DFT results

## NbPtSi (Pnma), Fe dopant on a Pt site, 1 out of 8
TM results
remark: doubtful: it includes the strain energy of another functional's geometry
substitution energy E_sub: 0.35 eV

## Sr2NiCuSb2 (P-6m2), Co dopant on a Ni site, 1 out of 4
vdW-DF2 results
remark: doubtful: it includes the strain energy of another functional's geometry
substitution energy E_sub: 0.53 eV

## A15 Mo3Ir, Pt dopant on an Ir site, 1 out of 8
PET-MAD-S 1.6 (machine-learned potential) results
substitution energy E_sub: -0.02 eV

## rhombohedral BaTiO3 (R3m), Br substituting for O, 1 in 21
PBEsol results
substitution energy E_sub: 4.65 eV

## monoclinic LaTaO4, Sc dopant on a Ta site, 1 out of 4
mBEEF results
remark: doubtful: it includes the strain energy of another functional's geometry
substitution energy E_sub: 3.48 eV

## Pt3Si (C2/m), Ni dopant on a Pt site (site 1 of 3), 1 out of 24
PBEsol results
substitution energy E_sub: 0.12 eV

## Ta2WVS8 (P3m1), Sb substituting for S (site 6 of 8), 1 in 24
SevenNet-0 (machine-learned potential) results
remark: doubtful: it includes the strain energy of another functional's geometry
substitution energy E_sub: 1.25 eV

## orthorhombic MgSiN2 (Pna21), Pt dopant on a Si site, 1 out of 8
PBEsol results
substitution energy E_sub: 8.29 eV

## CdHg3Zn4S8 (P3m1), Ga dopant on a Zn site (site 2 of 4), 1 out of 12
HSE06 results
remark: doubtful: it includes the strain energy of another functional's geometry
substitution energy E_sub: 1.50 eV

## LaZnGa3 (I4mm), Al dopant on a Ga site (5-fold site), 1 out of 15
HSE06 results
remark: doubtful: it includes the strain energy of another functional's geometry
substitution energy E_sub: 0.21 eV

## Mg3PtPd2Zn3 (P-62m), Cd dopant on a Zn site, 1 out of 9
HSE06 results
substitution energy E_sub: 0.12 eV

## Mg3Cd3S4Te2 (P3m1), Se dopant on a Te site (next to 1 Cd and 3 Mg), 1 out of 8
LDA results
remark: doubtful: it includes the strain energy of another functional's geometry
substitution energy E_sub: -0.92 eV

## Sr2Zn4GeSi3 (P-4m2), Al dopant on a Si site (4-fold site), 1 out of 12
HSE06 results
substitution energy E_sub: -0.21 eV

## Sr2CuZn7 (C222), Li substituting for Zn (site 4 of 5), 1 in 21
PBEsol results
substitution energy E_sub: 0.39 eV

## TaNb2VN4 (P-6m2), Cr dopant on a vanadium site, 1 out of 4
PET-OMat-S (machine-learned potential) results
substitution energy E_sub: 1.54 eV

## Ca2AgAl7 (P-4m2), Cd dopant on an Ag site, 1 out of 4
r²SCAN+SOC results
remark: doubtful: it includes the strain energy of another functional's geometry
substitution energy E_sub: 0.20 eV